DFT results

Formula & Space group & Case & Theory & Remark & Result \\
\hline
C-type yttrium oxide & - & O-site vacancy paired with Al incorporated on the Y sublattice, charge -2, C1 symmetry, local vibrational mode: the 2nd highest of 2, mainly a stretch of O-Al & r²SCAN & its lab check passed, but had no case like this; may lie within the host's longitudinal optical band & vibrational frequency in the harmonic approximation 636 cm^-1 \\
O vacancy with 2 N in place of 2 O beside it near the interface of amorphous Al2O3 on ZnO(11-20) & - & within non-crystalline Al2O3, 0.5 Å from interface no. 1 & r²SCAN & one site in one model; a lower structure may be missing; not checked against measurements & ΔE_rxn for passivation against N2 and O2 molecules at a mid-gap EF of ZnO (negative exothermic) 8.55 eV \\
Pd-substituted NbSi2(10-12) (Si-terminated, one Si → Pd, site depth 4.1 Å) & - & - & r²SCAN+rVV10 on rescaled rev-vdW-DF2 geometries & the same calculation in rev-vdW-DF2 missed its lab check on pure metals & formation energy of substitutional Pd on the Si site (referenced to the elemental solids) 1.56 eV \\
amorphous gallium-zinc oxide (5:1 Ga:Zn) & - & O atom (bonded to 3 Ga at 1.80 to 2.12 Å), quenched, defect-free, sample ID 7 & r²SCAN & such values missed their lab check; a learned potential made the glass & ¹⁷O quadrupole coupling constant (C_Q) 4.75 MHz; electric-field-gradient (EFG) asymmetry η 0.71 \\
MoSi2 (molybdenum disilicide) & - & [1-11]-oriented step edge on the (110) face, C11b, (1×1), step height one layer & r²SCAN+rVV10 on rescaled PBEsol geometries & this method missed its lab check; not converged with the slab's thickness or the k-mesh & step energy per unit length normalized to that of the step along [1-10] 1.76 \\
bare (0001) β-Si3N4 & - & N atom (bonded to H, C and Si, and to Si of the surface; donating an H bond to N; N-C 1.56 Å, N-Si 1.93 Å, N-surface Si 1.86 Å) of intact adsorbed SiH2(NHtBu)2, surface concentration Γ = 0.67 nm⁻² & r²SCAN ΔSCF on r²SCAN+rVV10 geometries & not checked against measurements; the surface is metastable, as it has a lower form; partly dissociated, with a bond stretched by over 18%; at best metastable, as a reacted form is lower & core-level N 1s binding-energy shift (relative to N bonded to H, C and Si in gaseous SiH2(NHtBu)2) 1.18 eV; initial-state part of the N 1s shift (relative to N bonded to H, C and Si in gaseous SiH2(NHtBu)2) 2.68 eV; final-state (screening) part of the N 1s shift (relative to N bonded to H, C and Si in gaseous SiH2(NHtBu)2) -1.50 eV \\
amorphous In-Ga-Zn oxide (In:Ga:Zn = 10:1:1) & - & Zn atom (bonded to 4 O; 3.96 Å from the defect) at interstitial H (charge -1; as H on metal; nearest metals In at 1.8 Å, Zn at 2.2 Å, In at 2.8 Å, In at 3.2 Å and In at 3.2 Å) & LAK on r²SCAN geometries & such values missed their lab check; a learned potential made the glass; usually not the lowest form at this charge; includes a lasting rearrangement of the glass & nuclear quadrupole coupling constant C_Q of ⁶⁷Zn 15.0 MHz \\
otherwise H-terminated Ge(110) & - & reaction SiH2CH3* + H* → SiH2* + CH4(g) (elimination from an adsorbed fragment; the group's CH3 leaves with the other site's H) at two bonded surface atoms (Ge-SiH2CH3 and Ge-H), cell cross-section 1.36 nm² parallel to the surface & rev-vdW-DF2//r²SCAN+rVV10 & not checked against measurements; other bonds change too & reverse activation energy from the adsorbed products 1.48 eV \\
amorphous In-Zn oxide (In:Zn = 5:1) & - & O atom (bonded to 3 In and 1 Zn; 3.07 Å from the defect) at an O vacancy holding two H (charge +2; as one H on metal and a hydroxyl; the missing O was bonded to 2 In and 1 Zn; nearest metals Zn at 1.9 Å, In at 2.3 Å, In at 2.5 Å, Zn at 2.7 Å and In at 3.4 Å) & r²SCAN & such values missed their lab check; a learned potential made the glass & ¹⁷O quadrupole coupling constant (C_Q) 3.76 MHz; electric-field-gradient (EFG) asymmetry η 0.38 \\
amorphous In-Ga-Zn-O (In:Ga:Zn = 1:3:6) & - & Ga atom (with a share of the trapped electrons; neighbours O at 1.88, 1.94, 1.98 and 2.15 Å; nearest metal In at 2.59 Å; 2.0 Å from the defect) at an O vacancy holding one H (charge -1; as H on metal; the missing O was bonded to 1 In, 1 Ga and 2 Zn; nearest metals Zn at 1.9 Å, Zn at 2.0 Å, Ga at 2.0 Å, In at 2.2 Å and Zn at 2.8 Å) & LAK on r²SCAN geometries & such values missed their lab check; a learned potential made the glass; it may ionize in a larger cell; metals trap two of the electrons, and in HSE06 such forms are almost never as stable as charge +1 & nuclear quadrupole coupling constant C_Q of ⁷¹Ga -12.4 MHz; electric-field-gradient (EFG) asymmetry η 0.50 \\
BN & F-43m & Cu on B's site, charge +1, spin 3/2, about Td symmetry, nucleus: Cu with 4 N at 1.80 Å, part of the defect and with the most spin & HSE & transition-metal guests' couplings missed their lab check; much of the isotropic part may be the PAW potential's error; the orbital term is left out, and may be large & ⁶³Cu principal hyperfine coupling constant (smallest in magnitude) -238 MHz; intermediate-magnitude principal value of the ⁶³Cu hyperfine tensor -238 MHz; ⁶³Cu principal hyperfine coupling constant (largest in magnitude) -238 MHz; core-polarization contribution to the isotropic hyperfine coupling constant of ⁶³Cu -60.5 MHz \\
Hf (hafnium) & P63/mmc, hexagonal & vacancy-mediated vanadium diffusion, substituting for Hf, as a complex with a vacant Hf site & r²SCAN & - & local magnetic moment on V in the transition state 2.58 Bohr magnetons; relaxation volume ΔV_rel at the transition state -12.3 Å^3; minimum V-Hf distance at the transition state 2.58 Å \\
monoclinic hafnium oxide & - & O-site vacancy paired with Y incorporated on the Hf sublattice, lowest-energy configuration for each charge state & r²SCAN & not checked against measurements & lowest eigenvalue of the elastic dipole tensor in charge state +1, with the Fermi level at the VBM (positive for lattice expansion) 4.4 eV; middle principal elastic dipole moment at charge +1, Fermi level at VBM (sign convention: positive expands the crystal) 7.9 eV; maximum eigenvalue of the elastic dipole tensor Pij for q = +1 and EF = E_VBM (positive = expansive) 8.5 eV \\
bare, unpassivated (0001) surface of the α polymorph of Al2O3 & - & Nb atom (bonded to 5 Cl, and to 3 O of the surface) of intact adsorbed NbCl5, surface concentration Γ = 0.73 nm⁻² & HSE06 ΔSCF on r²SCAN+rVV10 geometries & not checked against measurements; at best metastable, as a reacted form is lower; less sure, as electrons probably drifted into a level that the hole pulls down; less sure for a transition metal in a compound & Nb 3d5/2 core-level shift with respect to Nb bound to 5 Cl atoms in gaseous NbCl5 -1.52 eV \\
Ge-H bond of GeH3-H broken by aqueous OH⁻ in the presence of N(CH3)4⁺ & - & 1 M pre-complexed etchant, +3 explicit H2O, associative route & ωB97M-V/SMD//B3LYP-D4 & this method missed its lab check; the vibrations don't confirm a saddle & electronic energy of transition state 1 (germanium–oxygen bond formation) referenced to the infinitely separated reactants 56.1 kJ/mol \\
an extra La atom in amorphous CaMgSi2O6 & - & charge +1, Fermi level at mid-gap, mean over cells' lowest sites & HSE06 on r²SCAN geometries & not checked against measurements; a learned potential made the glass & incorporation energy relative to an isolated La atom -6.53 eV \\
Si on Hf's site near the interface of Hf0.5Zr0.5O2/SiO2 on Si(001) & - & 0.8 Å into the amorphous SiO2 from interface 2, the first interface of SiO2 with Hf0.5Zr0.5O2, at a site bonded to 5 O, Fermi level at the VBM of Si, against Si and hcp Hf & HISS & one site in one model; a hybrid's energy for a metal is a doubtful reference; not checked against measurements & defect formation energy in charge state -1 5.32 eV; defect formation energy in charge state -2 6.42 eV \\
CuInP2S6-type monolayer of CuBiP2Se6 at the transition state of uniform reversal with its dipole opposite to the polar form's & - & dipole aligned upward, vertical external field D/ε0, field positive when up, atoms frozen & r²SCAN+rVV10 & not checked against measurements & energy relative to its polar form at -2 V/nm 57.29 meV per 10-atom cell; energy relative to its polar form at -1 V/nm 65.68 meV per 10-atom cell; energy relative to its polar form at -0.4 V/nm 70.78 meV per 10-atom cell; energy relative to its polar form at 0 V/nm 74.20 meV per 10-atom cell; energy relative to its polar form at 0.4 V/nm 77.63 meV per 10-atom cell; energy relative to its polar form at 1 V/nm 82.82 meV per 10-atom cell \\
5-fold site on the ScF3(100) surface & - & reaction Sc* + 3 F* + Hacnac(g) → Sc vacancy + ScF2(acnac)(g) + HF(g) (acnac = 4-iminopent-2-en-2-olate) at a top Sc atom (originally bonded to 5 F), simulation cell with a 1.62 nm² cross-section parallel to the surface & RPBE//r²SCAN+rVV10 & r2SCAN+rVV10 missed its lab check on which materials etch; includes a rearrangement of the surface; the vacancy's form may be peculiar to r2SCAN+rVV10 & overall reaction energy per atom removed 4.27 eV \\
wurtzite aluminum nitride & - & Ti incorporated on the Al sublattice paired with Be incorporated on the Al sublattice, charge +1, spin 1/2, about Cs symmetry, nucleus: Be with 3 N at 1.70 to 1.78 Å, part of the defect, 2.56 Å from the atom with the most spin & HSE & - & smallest-magnitude principal ⁹Be hyperfine value 0.51 MHz; middle in absolute value of the three ⁹Be principal hyperfine couplings 2.41 MHz; largest-magnitude principal ⁹Be hyperfine value 2.50 MHz \\
diffusion of the pair of substitutional Mn and a vacancy on Al sites along the Σ3 (112)[1-10] symmetric tilt grain boundary in L12 Al3Sc & - & - & r²SCAN & not checked against measurements & migration barrier along [1-10] 1.45 eV; migration barrier along [11-1] 1.06 eV; lowest-direction migration energy relative to bulk -0.13 eV; migration barrier in the easiest direction minus the bulk's, plus the segregation energy -0.70 eV \\
amorphous In-Ga-Zn-O (In:Ga:Zn = 1:2:1) & - & O atom (neighbours Ga at 1.80 Å (which has 4 O), Ga at 1.97 Å (5 O), Zn at 2.03 Å (4 O), Zn at 2.49 Å (5 O); 2.17 Å from the defect) at an O vacancy (charge +2; the missing O was bonded to 2 Ga and 2 Zn; nearest metals Ga at 2.1 Å, Zn at 2.2 Å, Zn at 2.5 Å, Ga at 2.6 Å and Ga at 3.4 Å), smeared by 1 eV, energy axis anchored to the peak position measured for ZnO & r²SCAN with half a core hole & such values missed their lab check; a learned potential made the glass & onset energy of the oxygen K-edge NEXAFS spectrum at the 0.25 Mb level 531.96 eV; O K-edge XAS centroid (528–548 eV) 539.04 eV; photon energy of the 1st of 3 absorption maxima at the oxygen K edge 535.3 eV; O K-edge XAS peak position (peak 2 of 3) 539.5 eV; position of the 3rd of 3 oxygen K-edge X-ray absorption peaks 543.7 eV \\
splitting of Al(CH3)3* into Al(CH3)2* and CH3* on the aluminum-terminated (110) face of Al3Ta already carrying 5.7 adsorbed iodine atoms per square nanometer & - & 1.4 nm² of surface per periodic cell & optB88-vdW//rev-vdW-DF2 & the same calculation in rev-vdW-DF2 missed its lab check on clean surfaces' barriers; the layer rearranges into a higher form than its reference, and a lower one may exist; it may split as it lands; only an estimate, as no saddle converged & activation energy (Ea) relative to the adsorbed reactant state 0.37 eV \\
V_Ga near the Al2O3/In0.5Ga0.5As(001) interface with As termination & - & 2.4 Å into the In0.5Ga0.5As from interface 2, the lower As-terminated (001) face of In0.5Ga0.5As against Al2O3, at a site bonded to 4 As, Fermi level at the VBM of In0.5Ga0.5As, against α-Ga & HISS & one site in one model; not converged with the cell's size; a hybrid's energy for a metal is a doubtful reference; not checked against measurements & defect formation energy in charge state -2 4.96 eV; defect formation energy in charge state -3 5.96 eV \\